In3Cu8Ag in P3m1, no. 156, substitutional Ge impurity at the In site (next to 3 Ag, 12 Cu and 1 In), 1 of 9 replaced by HISS -> electronic density of states near the Fermi level (within about 0.4 eV) 0.224 states/eV per atom